DFT results

the aqueous cleavage of the Ge-O bond of Ge(OH)2F-OGe(OH)3 (a cluster model of GeO2) by HF with H3O⁺, 3 further explicit waters, etchant at 1 mol/L, its parts already together, associative path by ωB97M-V/C-PCM//B3LYP-D4 (remark: this method missed its lab check) → ΔG(separated reactants → reactant complex) at 25 °C 32.9 kJ/mol, Gibbs energy of activation Δ‡G for TS1 measured from the isolated reactants (formation of the Ge-F bond, 25 °C) 31.6 kJ/mol, Gibbs energy change from the separated reactants to the first intermediate (adduct) at 25 °C 20.1 kJ/mol, relative free energy of the second transition structure (H transfer) at 25 °C, with the sum of the isolated reactants set to zero 7.7 kJ/mol, relative Gibbs energy of the adduct INT2 (25 °C, separated reactants as zero) 3.4 kJ/mol, G_rel of the product complex (25 °C, reference: infinitely separated reactants) 4.1 kJ/mol
decomposition of adsorbed Al(acac)I2 to adsorbed AlI2 and an adsorbed acetylacetonate ligand on the Al/Co-terminated (110) surface of CoAl, acac: acetylacetonate by harmonic transition-state theory on rev-vdW-DF2 (remark: this method missed its lab check on barriers; a bond is so stretched that an adsorbate may be little more than its pieces; the program warned about an electronic state; the barrier may be far too high, as the path may not begin at the reactant's lowest pose) → log10 of the reverse reaction rate per site in s⁻¹ at unit coverages and 300 °C 6.9
amorphous GaZnO_x (Ga/Zn = 1/1), Zn atom (bonded to 5 O; 3.38 Å from the defect) at interstitial H (charge -1; as a hydroxyl; nearest metals Ga at 2.4 Å, Ga at 2.5 Å, Zn at 2.5 Å, Ga at 2.7 Å and Ga at 2.9 Å) by r²SCAN (remark: such values missed their lab check; a learned potential made the glass; metals trap two of the electrons, and in HSE06 such forms are almost never as stable as charge +1; includes a lasting rearrangement of the glass) → ⁶⁷Zn quadrupole coupling constant (C_Q) -12.3 MHz, electric field gradient asymmetry parameter 0.53
α-Si3N4, Na interstitial (Na_i), using elemental reference phases for the atomic chemical potentials by rev-vdW-DF2 with HSE06 band edges (remark: a lower state may be missing; not checked against measurements) → defect formation energy with E_F halfway between the VBM and CBM -0.17 eV, defect charge state q (E_F at midgap) 1 e
interstitial N at the (131) twin boundary of C54-TiSi2, solute density 1.37 per nm², axis labels chosen so that a < b < c by r²SCAN (remark: not checked against measurements) → E_seg at the most stable site vs. the same site type in bulk TiSi2 (negative if bound) -1.00 eV
reaction Si(OSiH3)2F-OSiH3 + HF + HCl (aq, Si-O cleavage, SiO2 cluster model), 3 additional explicit water molecules, 1 M preassociated etchant, associative pathway by r2SCAN-D4/SMD//B3LYP-D4 (remark: this method missed its lab check; in ωB97M-V/SMD it lies below a neighboring minimum, so is no barrier from that side) → free energy of the third transition state (Si-O bond breaking) with respect to the isolated reactants at 25 °C 50.7 kJ/mol
isolated neutral Co–Nb atom pair, μ < 0 if Nb is δ−, lowest-energy electronic solution found by scalar-relativistic r2SCAN → dipole moment with the atoms 1.2 Å apart 2.18 D, dipole moment with the atoms 1.3 Å apart 1.74 D, dipole moment with the atoms 1.4 Å apart 1.79 D, dipole moment with the atoms 1.5 Å apart 1.79 D, dipole moment with the atoms 1.6 Å apart 1.77 D, dipole moment with the atoms 1.8 Å apart 1.72 D
ZrAl3 in Pm-3m, no. 221, migration of a lattice Al atom into a neighboring V_Al site, jump vector (0.5, 0.5, 0) in fractional coordinates, jump length 2.89 Å by PBEsol + a wind-force scattering model (remark: the same calculation in r2SCAN missed its lab check; its sign is often wrong in transition metals) → electromigration wind-force coefficient K, Z*_wind × ρ, with j parallel to the jump vector (negative = force in the direction of electron flow) -39 μΩ-cm